formula & symmetry & functional & CIELAB lightness L* & redness (a*) & b* & chroma C* \\
\hline
orthorhombic Sc$_{2}$PtAl & Pmm2, no. 25 & r2SCAN meta-GGA & 75 & -1 & 4 & 4 \\